Computed values

Formula & Case & Functional & Remark & Change in work function on coating [eV] \\
\hline
clean Ag(111) & ordered monolayer of the phosphonic acid C12H11O3P (R-PO(OH)2 → RPO3H* + ½ H2, R = biphenyl-4-yl), 3.97 molecules per nm², 2 per cell & BEEF-vdW on rev-vdW-DF2 geometries & this kind of calculation missed its lab check; such changes were mostly too negative & -0.45 \\